At the HSE06 hybrid DFT level, the As(S) defect in B1 PbS shows a minimum As–Pb interatomic distance in charge state -1 of 2.91 Å and an off-center distance of the As dopant, charge state -1 of 0.01 Å.